First-principles data

TaCoMo (#115) (2/2 superlattice) was studied in hybrid DFT (HSE06), where its density of states within about 0.4 eV of the Fermi energy equals 0.732 states/eV per atom. CuNiO2 (#47) (3/3 superlattice) was studied in DFT (PBEsol), where its density of states within about 0.4 eV of the Fermi energy equals 0.555 states/eV per atom, its modulus of rigidity (Hill average) equals 34.92 GPa, its polycrystalline Young's modulus (Hill) equals 98.58 GPa, its Poisson's ratio (Hill) equals 0.412, its polycrystalline longitudinal sound velocity equals 6.053 km/s and its speed of sound (shear waves, polycrystal) equals 2.346 km/s. LuScCu2Si2 (P-3m1) (1 + 1 superlattice) was studied in rSCAN, where its density of states within about 0.4 eV of the Fermi energy equals 0.379 states/eV per atom. UNi4Sn (F-43m) was studied in WC, where its density of states within about 0.4 eV of the Fermi energy equals 1.842 states/eV per atom. TiNbC (#156) (1/1 superlattice) was studied in DFT (r2SCAN), where its density of states within about 0.4 eV of the Fermi energy equals 0.745 states/eV per atom. YbNi2As2 (#139) was studied in DFT (r2SCAN) (remark: doubtful: the average over energy may be far from the value at the Fermi level itself, and can even change the other way), where its density of states within about 0.4 eV of the Fermi energy equals 2.043 states/eV per atom. Within DFT (PBEsol), MnVRh2 (#123) (2/2 superlattice) (remark: not the ground state) is found to have a density of states within about 0.4 eV of the Fermi energy of 1.197 states/eV per atom, a spin polarization near the Fermi level of 9.35 % and a largest local spin magnetic moment μ_spin of 1.802 Bohr magnetons. InGaAl2N3P (#160) (1/1 superlattice) was studied in MGGAC, where its density of states within about 0.4 eV of the Fermi energy equals 0.102 states/eV per atom. HfMn2P2 (#139) was studied in DFT (PBEsol), where its density of states within about 0.4 eV of the Fermi energy equals 0.750 states/eV per atom. Ti2Zn3Rh3 (R-3m) (2 + 2 superlattice) was studied in DFT (PBEsol), where its density of states within about 0.4 eV of the Fermi energy equals 0.600 states/eV per atom. MoWPt4Pd4 (#10) (1/1 superlattice) was studied in WC, where its density of states within about 0.4 eV of the Fermi energy equals 0.791 states/eV per atom. Within hybrid DFT (HSE06), WFePt2 (#123) is found to have a density of states within about 0.4 eV of the Fermi energy of 0.343 states/eV per atom, a spin polarization near the Fermi level of -14.35 % and a largest local spin magnetic moment μ_spin of 3.440 Bohr magnetons. Within DFT (r2SCAN), Fe3Co2Ir2Cu (P4/mmm) (2 + 2 superlattice) is found to have a density of states within about 0.4 eV of the Fermi energy of 0.600 states/eV per atom, a spin polarization near the Fermi level of -2.36 % and a largest local spin magnetic moment μ_spin of 3.217 Bohr magnetons. Within DFT (r2SCAN), Ti2W2Co2CuAg (#6) (2/2 superlattice) is found to have a density of states within about 0.4 eV of the Fermi energy of 0.740 states/eV per atom. Within vdW-DF3-opt2, TaNiPt (C2/m) (2 + 2 superlattice) is found to have a density of states within about 0.4 eV of the Fermi energy of 0.481 states/eV per atom. Ta3W3Au2 (R32) (1 + 1 superlattice) was studied in DFT (r2SCAN), where its density of states within about 0.4 eV of the Fermi energy equals 0.993 states/eV per atom. ScNiZn (#74) was studied in DFT (PBEsol), where its density of states within about 0.4 eV of the Fermi energy equals 0.798 states/eV per atom. Within DFT (LDA), FeRuPt (#107) (remark: not the ground state) is found to have a density of states within about 0.4 eV of the Fermi energy of 1.136 states/eV per atom, a spin polarization near the Fermi level of 4.42 % and a largest local spin magnetic moment μ_spin of 1.666 Bohr magnetons. NbMoSe4 (#160) (1/1 superlattice) was studied in rSCAN, where its density of states within about 0.4 eV of the Fermi energy equals 0.390 states/eV per atom. ZrTiIr4Cu2 (#123) (1/1 superlattice) was studied in MS-PBEl (remark: doubtful: the average over energy may be far from the value at the Fermi level itself, and can even change the other way), where its density of states within about 0.4 eV of the Fermi energy equals 0.710 states/eV per atom. Within DFT (LDA), PdTeSe (P3m1) (3 + 3 superlattice) is found to have a density of states within about 0.4 eV of the Fermi energy of 0.468 states/eV per atom. Within DFT (r2SCAN), ZrRhPdAg (Pmmm) is found to have a density of states within about 0.4 eV of the Fermi energy of 0.308 states/eV per atom. Within mBEEF, VCoIrSi3 (#160) (2/2 superlattice) is found to have a density of states within about 0.4 eV of the Fermi energy of 0.404 states/eV per atom. Within MN12-L, Zr8Co2IrPt (#89) (1/1 superlattice) is found to have a density of states within about 0.4 eV of the Fermi energy of 1.149 states/eV per atom.